Calculated properties

compound; symmetry; functional; G_Hill [GPa]; E_VRH [GPa]; elastic constant C11 [GPa]; elastic constant C12 [GPa]; elastic constant C13 [GPa]; elastic constant C33 [GPa]
NiCu2Al4; R3m, #160; EAM (force field); 28.18; 75.40; 127.5; 65.49; 54.95; 100.6